First-principles data

| Compound | Space group | Method | Result |
|---|---|---|---|
| TaFeCoZn | No. 216 | DFT-r2SCAN | atomic volume 13.1 Å3/atom |
| MgTc2O8 | P-3m1 | r²SCAN+rVV10 | ⟨q_Bader⟩(Mg) 1.79 e; ⟨q_Bader⟩(Tc) 2.66 e; ⟨q_Bader⟩(O) -0.89 e |
| Ca3Cu2Zn2Bi4 | P-3m1 | r²SCAN+rVV10 | reflectance at a wavelength of 450 nm 53 %; reflectance at a wavelength of 550 nm 55 %; reflectance at a wavelength of 633 nm 53 %; reflectance at a wavelength of 650 nm 51 % |
| Ca₂Au₃Ga₂ | No. 12 | DFT-r2SCAN | real permittivity ε′ at 633 nm -9.6; ε″(633 nm) 19 |
| Ca3Cu2Zn7 | R-3m | DFT-r2SCAN | real permittivity ε′ at 633 nm -19; ε″(633 nm) 9.8 |
| Pd₃Au₇ | No. 12 | DFT-r2SCAN | ΔEf -0.10 eV/atom |
| Cs₂TaSBr₅ | No. 107 | r²SCAN+rVV10 | bulk modulus B0 16 GPa |
| C₉H₁₆O₅Si₂ | No. 15 | r²SCAN+rVV10 shifted to the HSE06 gap | long-wavelength refractive index 1.60; high-frequency dielectric constant ε∞ 2.55; index of refraction n for 589 nm light 1.61; double refraction at long wavelengths 0.050; refractive-index anisotropy at 589 nm 0.053; Abbe value 69 |
| Dy2B4O9 | P-1 | DFT-r2SCAN | modulus of rigidity (G) 92.8 GPa; Young modulus 235 GPa; Poisson ratio (ν) 0.27; ρ_calc 6.21 g/cm3; bulk modulus −V(∂P/∂V) 162 GPa; universal elastic anisotropy index 0.58 |
| Cs₂Ag₂Se₃ | No. 15 | r²SCAN+rVV10 | ΔEf -0.71 eV/atom |
| Ca2MnTiO6 | I4/m | r²SCAN+U | occupation n_3d per Mn atom 4.8; band center ε_3d − E_VBM of occupied Mn states -3.91 eV; occupation n_3d per Ti atom 2.0; band center ε_3d − E_VBM of occupied Ti states -3.36 eV; occupation n_2p per O atom 5.1; band center ε_2p − E_VBM of occupied O states -2.32 eV |
| Rb4HgPu3S8 | R-3m | r²SCAN+rVV10 | atomic volume 27.6 Å3/atom |